Simulation summary

We ran r2SCAN on VCo (space group Pm-3m) and found that its a-axis lattice constant is 2.889 angstrom, its ρ_calc is 7.570 g cm⁻³, its mean nearest-neighbour distance is 2.502 angstrom and its avg. distance from Co to its 8 NNs is 2.502 angstrom. We ran HSE06 on In substituting for Nb in Cs2RbNbOF5 (space group I4mm) (1 in 4) (remark: doubtful: a missing or small moment may come from starting with too little spin, or none) and found that its substitution energy E_sub is 1.14 eV. When the point defect K_Cs (next to 2 Cs and 8 I) in Cs3LaI6 (space group P4_2/m) (1 in 12) is calculated with HSE06, the a-axis lattice constant is 10.75 angstrom, the unit-cell edge length c is 8.901 angstrom, the average distance from the impurity site to the 10 nearest atoms is 3.997 angstrom and the ΔV/V (per-atom volumes) is -0.843 %. When the point defect Ni_Cu in Ti3Cu2O (space group P4_132) (1 in 8) is calculated with r2SCAN, the density of states N(E) averaged over approximately E_F ± 0.4 eV is 0.910 states/eV per atom. We ran r²SCAN+D3(BJ)-ATM on Ca substituting for Ba in Ruddlesden-Popper Ba2ZrO4 (space group I4/mmm) (1 in 10) and found that its substitution energy E_sub is 0.55 eV. We ran TM on Y2Si2O7 (space group P4_32_12) and found that its hole effective mass m_h* harmonically averaged over directions is 3.507 m_e. We ran rVV10 on the point defect Sb_Sn in TiSnSe4 (space group P-3m1) (1 in 6) and found that its substitution energy E_sub is 0.64 eV. We ran r²SCAN0 on Ba2InGaO5 (space group Cm) and found that its computed electronic band gap is 4.63 eV.